{"formula": "RbYO2", "sg": "R-3m", "xc": "G0W0 with the Bethe-Salpeter equation (from r2SCAN)", "energy of the lowest direct exciton by G0W0 and the Bethe-Salpeter equation [eV]": 5.60, "computed binding energy of the exciton that the optical gap counts [eV]": 0.58}
{"formula": "Lu₅Mn₂O₁₂ (lutetium manganese oxide)", "sg": "C2/m", "xc": "GGA-PBE", "density [g/cm³]": 8.44, "energy above competing phases [meV/atom]": -18, "cohesive energy [eV/atom]": 6.38, "states at Fermi level [per eV per atom]": 0.43}